Relaxed structures from a DFT study of the reaction Zn(C2H5)2(g) → ZnC2H5* + C2H5* (dissociative adsorption; ZnC2H5 goes to the As atom and C2H5 to the Ga atom) at two bonded surface atoms (bare Ga and bare As) on clean GaAs(111)A-2×2

They can include metastable forms and reference structures, such as a clean host or a free molecule. Learned potentials proposed many of the starting structures, and made any amorphous part.

A slab (As48C4Ga45H19Zn), relaxed in r2SCAN+rVV10 with the first 33 atoms held:
117
Lattice="13.834 0 0 6.917 11.9806 0 0 0 30" pbc="T T F"
H 6.917 0 6
H 3.458 1.997 6
H 10.375 1.997 6
H 13.834 3.994 6
H 3.459 5.99 6
H 10.376 5.99 6
H 6.917 7.987 6
H 10.376 9.984 6
H 17.293 9.984 6
As 0 0 7.53
As 6.917 0 7.53
As 3.458 1.997 7.53
As 10.375 1.997 7.53
As 6.917 3.994 7.53
As 13.834 3.994 7.53
As 3.459 5.99 7.53
As 10.376 5.99 7.53
As 6.917 7.987 7.53
As 13.834 7.987 7.53
As 10.376 9.984 7.53
As 17.293 9.984 7.53
Ga 2.306 0 8.345
Ga 9.223 0 8.345
Ga 5.764 1.997 8.345
Ga 12.681 1.997 8.345
Ga 2.306 3.994 8.345
Ga 9.223 3.994 8.345
Ga 5.764 5.99 8.345
Ga 12.681 5.99 8.345
Ga 9.223 7.987 8.345
Ga 16.14 7.987 8.345
Ga 5.764 9.984 8.345
Ga 12.681 9.984 8.345
As 2.359 0.001 10.795
As 9.223 0.001 10.767
As 5.737 1.95 10.795
As 12.655 2.044 10.793
As 9.277 3.995 10.796
As 16.139 3.995 10.767
As 12.653 5.943 10.795
As 5.737 6.035 10.792
As 9.222 7.987 10.767
As 16.193 7.988 10.795
As 5.738 9.936 10.793
As 12.653 10.031 10.792
Ga 11.549 -0.001 11.561
Ga 1.144 1.981 11.564
Ga 8.061 2.014 11.565
Ga 4.63 3.993 11.564
Ga 8.059 5.974 11.565
Ga 14.976 6.008 11.565
Ga 11.548 7.988 11.562
Ga 8.061 10 11.565
Ga 14.975 9.968 11.562
Ga 4.612 0 11.722
Ga 11.529 3.992 11.723
Ga 4.613 7.984 11.718
As 1.16 2.011 14.017
As 8.077 1.986 14.02
As 4.597 3.993 14.017
As 8.076 6.004 14.017
As 14.994 5.979 14.019
As 11.513 7.987 14.013
As 8.078 9.97 14.019
As 14.991 9.997 14.014
As 18.433 11.975 14.012
As 4.612 0 14.139
As 11.53 3.994 14.142
As 4.614 7.982 14.133
Ga 0.002 0 14.796
Ga 6.916 3.996 14.801
Ga 13.831 7.989 14.798
Ga 6.942 0.001 14.926
Ga 3.446 2.017 14.924
Ga 10.368 1.969 14.912
Ga 13.86 3.994 14.93
Ga 3.447 5.968 14.925
Ga 10.363 6.013 14.923
Ga 6.941 7.987 14.929
Ga 10.365 9.961 14.925
Ga 17.28 9.997 14.911
As 13.832 0.002 17.294
As 6.908 3.998 17.294
As 13.829 7.995 17.299
Ga 2.482 0.001 17.441
As 7.206 0.011 17.415
Ga 5.669 1.849 17.445
As 10.24 1.752 17.407
Ga 12.607 2.155 17.449
As 3.306 2.251 17.41
As 14.126 4.009 17.418
As 17.143 5.743 17.413
Ga 12.584 5.847 17.442
Ga 5.673 6.15 17.448
As 10.225 6.256 17.392
As 7.203 7.996 17.419
Ga 16.312 7.99 17.434
As 10.229 9.734 17.413
Ga 19.498 9.834 17.445
Ga 12.592 10.144 17.445
As 17.137 10.239 17.386
Ga 9.392 4.003 17.494
H 8.963 4.437 19.773
H 18.6 11.84 19.806
H 11.555 4.202 19.868
H 16.071 11.491 19.904
Zn 9.515 1.944 20.387
C 9.5 3.889 20.564
C 9.693 0.041 20.695
C 10.918 4.45 20.724
C 18.075 11.571 20.729
H 10.928 5.541 20.824
H 18.171 10.484 20.842
H 8.907 4.117 21.458
H 11.709 0.048 21.555
H 11.411 4.038 21.607
H 16.116 11.761 21.638

A slab (As48C4Ga45H19Zn), relaxed in r2SCAN+rVV10 with the first 33 atoms held:
117
Lattice="13.834 0 0 6.917 11.9806 0 0 0 30" pbc="T T F"
H 6.917 0 6
H 3.458 1.997 6
H 10.375 1.997 6
H 13.834 3.994 6
H 3.459 5.99 6
H 10.376 5.99 6
H 6.917 7.987 6
H 10.376 9.984 6
H 17.293 9.984 6
As 0 0 7.53
As 6.917 0 7.53
As 3.458 1.997 7.53
As 10.375 1.997 7.53
As 6.917 3.994 7.53
As 13.834 3.994 7.53
As 3.459 5.99 7.53
As 10.376 5.99 7.53
As 6.917 7.987 7.53
As 13.834 7.987 7.53
As 10.376 9.984 7.53
As 17.293 9.984 7.53
Ga 2.306 0 8.345
Ga 9.223 0 8.345
Ga 5.764 1.997 8.345
Ga 12.681 1.997 8.345
Ga 2.306 3.994 8.345
Ga 9.223 3.994 8.345
Ga 5.764 5.99 8.345
Ga 12.681 5.99 8.345
Ga 9.223 7.987 8.345
Ga 16.14 7.987 8.345
Ga 5.764 9.984 8.345
Ga 12.681 9.984 8.345
As 2.36 0.001 10.795
As 9.222 0.001 10.766
As 5.735 1.95 10.794
As 12.654 2.044 10.794
As 9.277 3.995 10.794
As 16.138 3.994 10.766
As 12.654 5.945 10.794
As 5.737 6.037 10.795
As 9.222 7.989 10.766
As 16.193 7.988 10.795
As 5.737 9.936 10.793
As 12.654 10.03 10.796
Ga 1.143 1.98 11.564
Ga 8.059 2.014 11.561
Ga 4.629 3.993 11.563
Ga 8.061 5.975 11.563
Ga 14.977 6.007 11.564
Ga 11.546 7.987 11.566
Ga 8.06 10.001 11.564
Ga 14.977 9.968 11.566
Ga 18.465 11.979 11.559
Ga 4.612 -0.001 11.724
Ga 11.529 3.995 11.72
Ga 4.611 7.986 11.721
As 11.515 -0.001 14.009
As 1.16 2.01 14.018
As 8.079 1.988 14.013
As 4.593 3.995 14.016
As 8.078 6.005 14.016
As 14.994 5.977 14.016
As 11.51 7.986 14.02
As 8.078 9.971 14.016
As 14.995 9.995 14.02
As 4.611 0 14.144
As 11.529 3.996 14.136
As 4.611 7.987 14.139
Ga 0 -0.001 14.795
Ga 6.914 3.996 14.791
Ga 13.831 7.984 14.798
Ga 6.945 0.004 14.915
Ga 3.446 2.019 14.927
Ga 10.368 1.975 14.913
Ga 13.858 3.994 14.926
Ga 10.362 6.01 14.931
Ga 17.278 5.97 14.926
Ga 6.942 7.988 14.925
Ga 10.361 9.961 14.931
Ga 17.284 10.007 14.923
As 13.832 0.002 17.295
As 6.912 4.002 17.284
As 13.831 7.98 17.288
As 7.186 0.007 17.411
As 10.229 1.736 17.39
Ga 5.666 1.86 17.45
Ga 12.59 2.15 17.435
As 3.303 2.25 17.415
As 14.122 3.994 17.414
As 17.142 5.738 17.414
Ga 12.587 5.832 17.447
Ga 5.67 6.149 17.44
As 10.224 6.236 17.42
As 7.207 7.989 17.412
Ga 16.313 7.986 17.45
As 10.219 9.727 17.412
Ga 5.676 9.832 17.44
As 17.149 10.236 17.408
Ga 9.4 11.977 17.444
Ga 9.397 3.985 17.452
Ga 12.587 10.121 17.476
H 8.173 2.477 19.636
H 15.121 9.634 19.647
H 12.588 10.162 19.916
Zn 8.087 0.064 20.348
H 10.53 2.039 20.507
C 14.703 10.13 20.53
C 8.346 1.975 20.594
H 13.074 8.659 20.689
C 13.234 9.742 20.705
C 9.715 2.367 21.159
H 7.554 2.337 21.262
H 9.818 3.452 21.28
H 15.28 9.759 21.385
H 12.82 10.121 21.642
H 9.892 1.919 22.139

A slab (As48C4Ga45H19Zn), relaxed in r2SCAN+rVV10 with the first 33 atoms held:
117
Lattice="13.834 0 0 6.917 11.9806 0 0 0 30" pbc="T T F"
H 6.917 0 6
H 3.458 1.997 6
H 10.375 1.997 6
H 13.834 3.994 6
H 3.459 5.99 6
H 10.376 5.99 6
H 6.917 7.987 6
H 10.376 9.984 6
H 17.293 9.984 6
As 0 0 7.53
As 6.917 0 7.53
As 3.458 1.997 7.53
As 10.375 1.997 7.53
As 6.917 3.994 7.53
As 13.834 3.994 7.53
As 3.459 5.99 7.53
As 10.376 5.99 7.53
As 6.917 7.987 7.53
As 13.834 7.987 7.53
As 10.376 9.984 7.53
As 17.293 9.984 7.53
Ga 2.306 0 8.345
Ga 9.223 0 8.345
Ga 5.764 1.997 8.345
Ga 12.681 1.997 8.345
Ga 2.306 3.994 8.345
Ga 9.223 3.994 8.345
Ga 5.764 5.99 8.345
Ga 12.681 5.99 8.345
Ga 9.223 7.987 8.345
Ga 16.14 7.987 8.345
Ga 5.764 9.984 8.345
Ga 12.681 9.984 8.345
As 2.36 0.002 10.796
As 9.223 0.001 10.766
As 5.736 1.95 10.794
As 12.654 2.046 10.793
As 9.277 3.995 10.795
As 16.137 3.996 10.766
As 12.653 5.944 10.795
As 5.739 6.035 10.792
As 9.223 7.989 10.767
As 16.193 7.989 10.795
As 5.739 9.936 10.792
As 12.653 10.031 10.793
Ga 11.55 -0.001 11.556
Ga 1.143 1.981 11.565
Ga 8.06 2.014 11.563
Ga 4.628 3.994 11.561
Ga 8.062 5.975 11.565
Ga 14.976 6.009 11.565
Ga 11.548 7.988 11.566
Ga 8.061 10.002 11.566
Ga 14.975 9.969 11.563
Ga 4.613 0 11.724
Ga 11.528 3.994 11.726
Ga 4.613 7.984 11.716
As 8.076 1.986 14.016
As 14.994 2.012 14.019
As 4.593 3.994 14.012
As 8.08 6.006 14.018
As 14.992 5.98 14.02
As 11.512 7.986 14.018
As 8.078 9.972 14.02
As 14.993 9.999 14.015
As 18.434 11.974 14.005
As 4.614 0 14.143
As 11.526 3.992 14.145
As 4.616 7.98 14.131
Ga 13.833 0.002 14.796
Ga 6.913 3.998 14.789
Ga 13.832 7.991 14.798
Ga 6.946 0.004 14.931
Ga 3.447 2.018 14.923
Ga 10.365 1.963 14.91
Ga 13.857 3.995 14.928
Ga 3.445 5.969 14.925
Ga 10.364 6.012 14.936
Ga 6.943 7.987 14.929
Ga 10.365 9.962 14.927
Ga 17.285 9.996 14.907
As 13.83 0.007 17.298
As 6.903 4.009 17.275
As 13.831 8 17.299
Ga 2.482 0.008 17.441
As 7.207 0.019 17.426
As 10.234 1.756 17.395
Ga 5.669 1.86 17.445
Ga 12.598 2.157 17.444
As 3.306 2.259 17.409
As 14.123 4.007 17.418
Ga 12.587 5.849 17.448
As 17.139 5.752 17.413
Ga 5.667 6.155 17.442
As 10.227 6.261 17.415
As 7.203 7.996 17.419
Ga 16.314 8.002 17.436
As 10.229 9.742 17.416
Ga 19.501 9.837 17.438
As 17.142 10.25 17.38
Ga 9.39 4.01 17.506
Ga 12.593 10.15 17.451
H 8.519 3.498 19.711
H 10.249 3.766 20.004
H 16.05 10.91 20.201
Zn 9.619 1.375 20.41
C 9.341 3.306 20.422
H 17.76 11.166 20.426
C 16.775 11.475 20.797
H 8.84 5.038 21.671
C 8.996 3.958 21.763
H 8.085 3.534 22.189
C 16.634 11.128 22.284
H 9.794 3.807 22.493
H 16.774 10.058 22.47
H 15.646 11.392 22.668
H 17.366 11.659 22.898
